Simulation summary

At the optB88-vdW level, Cu3SbS4 (P-43m, #215) shows a lowest Γ-point phonon frequency excluding acoustic modes (imaginary reported as negative) of 74.55 cm-1.

According to GFN1-xTB (tight binding), 1T-niobium(IV) selenide (P-3m1, #164) (-0.75% uniaxial strain along [1-100]) has a lowest Γ-point phonon frequency excluding acoustic modes (imaginary reported as negative) of 103.1 cm-1.

At the HSE06 level, Ta2Ni2Sn (Cmmm, #65) shows a lowest Γ-point phonon frequency excluding acoustic modes (imaginary reported as negative) of 74.86 cm-1.

At the PBEsol level, WMoIrCo (Pmmm, #47) shows a lowest Γ-point phonon frequency excluding acoustic modes (imaginary reported as negative) of 127.2 cm-1.

According to PBEsol, ZrIr2 (Cmmm, #65) has a lowest Γ-point phonon frequency excluding acoustic modes (imaginary reported as negative) of 87.42 cm-1.

At the LDA level, IrAgCu2 (P4/mmm, #123) (at 5 GPa) shows a lowest Γ-point phonon frequency excluding acoustic modes (imaginary reported as negative) of 106.9 cm-1.

At the GFN1-xTB (tight binding) level, In6NP4As (R3, #146) (+2% biaxial strain in the (0001) plane) shows a lowest Γ-point phonon frequency excluding acoustic modes (imaginary reported as negative) of 43.66 cm-1.

According to PBEsol, PtCuAl2 (P-6m2, #187) has a lowest Γ-point phonon frequency excluding acoustic modes (imaginary reported as negative) of 82.67 cm-1, a ρab (phonon-limited, 300 K) of 20.61 μΩ-cm, a ρc (phonon-limited, 300 K) of 8.428 μΩ-cm, an EPC constant λ of 0.490 and an electron mean free path at 300 K of 9.187 nm.

According to PBEsol, ordered CsTa0.5Nb0.5O3 (Amm2, #38) has a lowest Γ-point phonon frequency excluding acoustic modes (imaginary reported as negative) of 104.1 cm-1, an average electronic part of the relative permittivity of 4.613 and a long-wavelength index of refraction (isotropic average) of 2.148.

At the PBEsol level, MgPt2Ga (P4/mmm, #123) shows a lowest Γ-point phonon frequency excluding acoustic modes (imaginary reported as negative) of 79.10 cm-1.

At the vdW-DF-cx level, 3R-MoS2 (R3m) (at 1 GPa) shows a lowest Γ-point phonon frequency excluding acoustic modes (imaginary reported as negative) of 288.7 cm-1.

According to PBEsol, copper(II) oxide (P42/mmc, #131) has a lowest Γ-point phonon frequency excluding acoustic modes (imaginary reported as negative) of 176.1 cm-1.

At the r2SCAN+D3(BJ) level, Sr3Ga3Ge2SbO14 (P321, #150) shows a lowest Γ-point phonon frequency excluding acoustic modes (imaginary reported as negative) of 50.15 cm-1, an average electronic part of the relative permittivity of 3.252, a long-wavelength index of refraction (isotropic average) of 1.803 and a ne − no of 0.027.

At the PET-OMat-S (machine-learned potential) level, InGa2P3 (I-4m2) shows a lowest Γ-point phonon frequency excluding acoustic modes (imaginary reported as negative) of 72.73 cm-1, an isotropic average of the lattice thermal conductivity tensor at 300 K of 44.13 W/m·K, a κph(300 K) perpendicular to the c axis of 50.18 W/m·K and an orientation-averaged phonon thermal conductivity at 300 K for isotopically pure material of 45.97 W/m·K.

According to PBEsol, 15R-ZnS (R3m) has a lowest Γ-point phonon frequency excluding acoustic modes (imaginary reported as negative) of 48.22 cm-1, an average electronic part of the relative permittivity of 6.037, a long-wavelength index of refraction (isotropic average) of 2.457 and a ne − no of 0.021. In experiments on ZnS (phase not stated), the refractive index is 2.37 (mean index). In experiments on ZnS (wurtzite, P63mc), the size of the birefringence is 0.004 (single crystal, at 1400 nm). In experiments on ZnS (zincblende, F-43m), the electronic permittivity is 5.14.

According to PBEsol, TiCu3 (Pm-3m, #221) (on the lattice of TiPd3) has a lowest Γ-point phonon frequency excluding acoustic modes (imaginary reported as negative) of 96.78 cm-1.

At the PET-OMat-S (machine-learned potential) level, Sc3Ru3BP2 (P-62m, #189) shows a lowest Γ-point phonon frequency excluding acoustic modes (imaginary reported as negative) of 155.1 cm-1.

At the PBEsol level, AgTl2AsS2 (I-4m2, #119) (at 1 GPa) shows a lowest Γ-point phonon frequency excluding acoustic modes (imaginary reported as negative) of 21.34 cm-1.

At the LDA level, Sc2PBi (P63/mmc) (remark: doubtful: it relaxed to a cell whose proportions differ from the given one's by over 8%) shows a lowest Γ-point phonon frequency excluding acoustic modes (imaginary reported as negative) of 52.10 cm-1.

At the PBEsol level, NaRhSe2 (P-3m1, #164) shows a lowest Γ-point phonon frequency excluding acoustic modes (imaginary reported as negative) of 118.5 cm-1.

At the r2SCAN+D3(BJ) level, LaH2I (P-3m1, #164) shows a lowest Γ-point phonon frequency excluding acoustic modes (imaginary reported as negative) of 35.57 cm-1.

According to MACE-MPA-0 (machine-learned potential), PtNiGa (P63/mmc, #194) has a lowest Γ-point phonon frequency excluding acoustic modes (imaginary reported as negative) of 67.14 cm-1.

At the HSE06 level, TiNbVW (F-43m) (-1.5% biaxial strain in the (001) plane) shows a lowest Γ-point phonon frequency excluding acoustic modes (imaginary reported as negative) of 145.2 cm-1.

At the PBEsol level, ZrMoCN (P31m) shows a lowest Γ-point phonon frequency excluding acoustic modes (imaginary reported as negative) of 160.9 cm-1, a ρab (phonon-limited, 300 K) of 136.7 μΩ-cm, a ρc (phonon-limited, 300 K) of 123.0 μΩ-cm, an EPC constant λ of 0.986 and an electron mean free path at 300 K of 1.562 nm.

According to r2SCAN+D3(BJ), Sn3SSe3Te2 (P3m1, #156) has a lowest Γ-point phonon frequency excluding acoustic modes (imaginary reported as negative) of 16.92 cm-1.

According to r²SCAN, PtAu5 (Cmmm) (-2.4% biaxial strain in the (100) plane) has a lowest Γ-point phonon frequency excluding acoustic modes (imaginary reported as negative) of 65.80 cm-1.

According to PBEsol, beta-CuCNS (P63mc, #186) (+1.8% shear strain between [0001] and [1-100]) has a lowest Γ-point phonon frequency excluding acoustic modes (imaginary reported as negative) of 29.55 cm-1, an average electronic part of the relative permittivity of 5.039 and a long-wavelength index of refraction (isotropic average) of 2.245.

According to SevenNet-0 (machine-learned potential), ordered Sc3Si0.5Ge0.5C (Fm-3m, #225) (+0.8% biaxial strain in the (001) plane) has a lowest Γ-point phonon frequency excluding acoustic modes (imaginary reported as negative) of -102.0 cm-1.

At the r²SCAN level, Sn2HfGeN4 (Cm) (+3% uniaxial strain along [010]) shows a lowest Γ-point phonon frequency excluding acoustic modes (imaginary reported as negative) of 81.76 cm-1, an average electronic part of the relative permittivity of 8.521 and a long-wavelength index of refraction (isotropic average) of 2.919.

According to r²SCAN, Zn4SbPN6 (Cm) has a lowest Γ-point phonon frequency excluding acoustic modes (imaginary reported as negative) of 118.4 cm-1.

At the LDA level, Cu3AsSe4 (P-43m, #215) (at 0.5 GPa) shows a lowest Γ-point phonon frequency excluding acoustic modes (imaginary reported as negative) of 59.10 cm-1.

According to PBEsol, RuCu2Al3 (P-3m1) has a lowest Γ-point phonon frequency excluding acoustic modes (imaginary reported as negative) of 120.7 cm-1, a ρab (phonon-limited, 300 K) of 10.47 μΩ-cm, a ρc (phonon-limited, 300 K) of 12.88 μΩ-cm, an EPC constant λ of 0.248 and an electron mean free path at 300 K of 12.79 nm.